formula & space group & system & theory & C$_{Q}$(¹¹⁵In) [MHz] & spin-up minus spin-down electron count in the atom's Voronoi cell [electrons] \\
\hline
bixbyite In$_{2}$O$_{3}$ & #206 & fluorine–zinc complex (F$_{O}$–Zn$_{In}$), charge +1, spin 1/2, on the In site with 6 O at a mean 2.19 Å, about C1 symmetry, nucleus: In with 6 O at 2.12 to 2.26 Å, 3.86 Å from the atom with the most spin & r²SCAN on HSE06 geometries & 145 & -0.003 \\